{"compound": "Hg3SSe2", "space_group": "Cc", "system": "(010) surface, 12.8 Å film", "method": "DFT (r2SCAN)", "valence band maximum below the vacuum level [eV]": 5.57}
{"compound": "CaF3Rb(101) surface", "space_group": "P4/mbm, no. 127", "system": "14.5 Å film", "method": "HISS", "valence band maximum below the vacuum level [eV]": 9.79}
{"compound": "HfSnS3Se", "space_group": "Imm2", "system": "(110) surface, 10.4 Å film", "method": "hybrid DFT (HSE06)", "valence band maximum below the vacuum level [eV]": 6.61}
{"compound": "Fe3Sb2Ti2(11-20) surface", "space_group": "R3m, no. 160", "system": "4.2 Å film", "method": "r2SCAN+rVV10", "valence band maximum below the vacuum level [eV]": 4.24}
{"compound": "MgTe", "space_group": "P42/mnm", "system": "(100) surface, 11.6 Å film", "method": "HSEsol", "valence band maximum below the vacuum level [eV]": 6.70}
{"compound": "ordered CdSn0.5Si0.5As2(100) surface", "space_group": "I-4, no. 82", "system": "6.0 Å film", "method": "hybrid DFT (HSE06)", "valence band maximum below the vacuum level [eV]": 4.90}
{"compound": "CdCl6InRb(11-20) surface", "space_group": "P312, no. 149", "system": "6.7 Å film", "method": "HISS", "valence band maximum below the vacuum level [eV]": 9.04}
{"compound": "Al2As5B2Ga(11-20) surface", "space_group": "R3m, no. 160", "system": "7.5 Å film", "method": "DFT (r2SCAN)", "valence band maximum below the vacuum level [eV]": 5.37}
{"compound": "Ga2Se5", "space_group": "C2/m, no. 12", "system": "ultrathin sheet, 2 layers", "method": "r2SCAN+D3(BJ)", "valence band maximum below the vacuum level [eV]": 5.53}
{"compound": "KBa2BiO5", "space_group": "Immm", "system": "(010) surface, 12.9 Å film", "method": "r2SCAN+rVV10", "valence band maximum below the vacuum level [eV]": 4.99}
{"compound": "Cu2MoSe4", "space_group": "I-42m, no. 121", "system": "ultrathin sheet, 3 layers", "method": "rVV10", "valence band maximum below the vacuum level [eV]": 5.33}
{"compound": "Sb3ScSe4Te2", "space_group": "Pm, no. 6", "system": "ultrathin sheet, 2 layers", "method": "DFT-LDA", "remark": "doubtful", "valence band maximum below the vacuum level [eV]": 4.16}